Simulation summary

Formula  Symmetry  Method  Remark  Result
orthorhombic Na2O7TeU  Ama2, orthorhombic  r2SCAN  -  lattice thermal conductivity along a at 300 K by the Boltzmann equation in r2SCAN 1.79 W/(m K); lattice thermal conductivity along b at 300 K by the Boltzmann equation in r2SCAN 1.55 W/(m K); lattice thermal conductivity along c at 300 K by the Boltzmann equation in r2SCAN 1.04 W/(m K); free path beyond which half of the heat is carried at 300 K by the Boltzmann equation in r2SCAN 13.2 nm; mean lattice thermal conductivity with one isotope of each element at 300 K by the Boltzmann equation in r2SCAN 1.46 W/(m K); share of the heat-carrying phonons' scattering that is by four-phonon collisions at 300 K by the Boltzmann equation in r2SCAN 20.8 %
tetragonal Al2GeSe  I-42d, tetragonal  r2SCAN  -  lattice thermal conductivity along a at 300 K by the Boltzmann equation in r2SCAN 23.03 W/(m K); lattice thermal conductivity along b at 300 K by the Boltzmann equation in r2SCAN 23.03 W/(m K); lattice thermal conductivity along c at 300 K by the Boltzmann equation in r2SCAN 21.74 W/(m K); free path beyond which half of the heat is carried at 300 K by the Boltzmann equation in r2SCAN 233.8 nm; mean lattice thermal conductivity with one isotope of each element at 300 K by the Boltzmann equation in r2SCAN 24.04 W/(m K); share of the heat-carrying phonons' scattering that is by four-phonon collisions at 300 K by the Boltzmann equation in r2SCAN 9.4 %
rhombohedral InS6Sc3  R3, rhombohedral  r2SCAN  -  lattice thermal conductivity along a at 300 K by the Boltzmann equation in r2SCAN 2.75 W/(m K); lattice thermal conductivity along b at 300 K by the Boltzmann equation in r2SCAN 2.75 W/(m K); lattice thermal conductivity along c at 300 K by the Boltzmann equation in r2SCAN 3.14 W/(m K); free path beyond which half of the heat is carried at 300 K by the Boltzmann equation in r2SCAN 47.9 nm; mean lattice thermal conductivity with one isotope of each element at 300 K by the Boltzmann equation in r2SCAN 2.88 W/(m K); share of the heat-carrying phonons' scattering that is by four-phonon collisions at 300 K by the Boltzmann equation in r2SCAN 5.9 %
LiBC  P63/mmc  r2SCAN  -  lattice thermal conductivity along a at 300 K by the Boltzmann equation in r2SCAN 128.79 W/(m K); lattice thermal conductivity along b at 300 K by the Boltzmann equation in r2SCAN 128.79 W/(m K); lattice thermal conductivity along c at 300 K by the Boltzmann equation in r2SCAN 27.08 W/(m K); free path beyond which half of the heat is carried at 300 K by the Boltzmann equation in r2SCAN 40.3 nm; mean lattice thermal conductivity with one isotope of each element at 300 K by the Boltzmann equation in r2SCAN 107.67 W/(m K); share of the heat-carrying phonons' scattering that is by four-phonon collisions at 300 K by the Boltzmann equation in r2SCAN 11.1 %
monoclinic BrPrSe  P21/c, monoclinic  r2SCAN+rVV10  -  lattice thermal conductivity along a at 300 K by the Boltzmann equation in r2SCAN 0.97 W/(m K); lattice thermal conductivity along b at 300 K by the Boltzmann equation in r2SCAN 1.60 W/(m K); lattice thermal conductivity along c at 300 K by the Boltzmann equation in r2SCAN 1.27 W/(m K); free path beyond which half of the heat is carried at 300 K by the Boltzmann equation in r2SCAN 6.7 nm; mean lattice thermal conductivity with one isotope of each element at 300 K by the Boltzmann equation in r2SCAN 1.31 W/(m K); share of the heat-carrying phonons' scattering that is by four-phonon collisions at 300 K by the Boltzmann equation in r2SCAN 14.0 %
tetragonal BiGaGe2  I-42d, tetragonal  r2SCAN+rVV10  without scattering by electrons; metallic, and in good metals electrons carry most of the heat; the lattice part leaves out scattering by electrons, so may be too high  lattice thermal conductivity along a at 300 K by the Boltzmann equation in r2SCAN 13.01 W/(m K); lattice thermal conductivity along b at 300 K by the Boltzmann equation in r2SCAN 13.01 W/(m K); lattice thermal conductivity along c at 300 K by the Boltzmann equation in r2SCAN 11.21 W/(m K); mean lattice thermal conductivity with one isotope of each element at 300 K by the Boltzmann equation in r2SCAN 12.60 W/(m K); lattice thermal conductivity in its best direction at 300 K by the Boltzmann equation in r2SCAN 13.01 W/(m K)
tetragonal BaSSe2  P-421m, tetragonal  r2SCAN+rVV10  -  lattice thermal conductivity along a at 300 K by the Boltzmann equation in r2SCAN 1.38 W/(m K); lattice thermal conductivity along b at 300 K by the Boltzmann equation in r2SCAN 1.38 W/(m K); lattice thermal conductivity along c at 300 K by the Boltzmann equation in r2SCAN 1.33 W/(m K); free path beyond which half of the heat is carried at 300 K by the Boltzmann equation in r2SCAN 14.0 nm; mean lattice thermal conductivity with one isotope of each element at 300 K by the Boltzmann equation in r2SCAN 1.37 W/(m K); share of the heat-carrying phonons' scattering that is by four-phonon collisions at 300 K by the Boltzmann equation in r2SCAN 10.1 %
rhombohedral AlCr3Mg2S8  R-3m, rhombohedral  r2SCAN  without scattering by spins  lattice thermal conductivity along a at 300 K by the Boltzmann equation in r2SCAN 18.68 W/(m K); lattice thermal conductivity along b at 300 K by the Boltzmann equation in r2SCAN 18.68 W/(m K); lattice thermal conductivity along c at 300 K by the Boltzmann equation in r2SCAN 16.89 W/(m K); mean lattice thermal conductivity with one isotope of each element at 300 K by the Boltzmann equation in r2SCAN 18.37 W/(m K); lattice thermal conductivity in its best direction at 300 K by the Boltzmann equation in r2SCAN 18.68 W/(m K)